Calculated properties

BEEF-vdW gives a neutral vacancy on the Mg sublattice (V_{Mg}) in rhombohedral ordered CaMg₁.₅Zn₀.₅ [No. 166] (24-atom cell, from the pure elements) (remark: doubtful: it includes the strain energy of another functional's geometry) a formation energy of 0.88 eV.
DFT (LDA) predicts that a neutral Se-on-Te antisite (Se_{Te}) (site 1 of 3) in a sheet of InGa₅Te₃Se₃ (36-atom cell, from the pure elements) (remark: doubtful: it includes the strain energy of another functional's geometry) has a formation energy of -0.48 eV.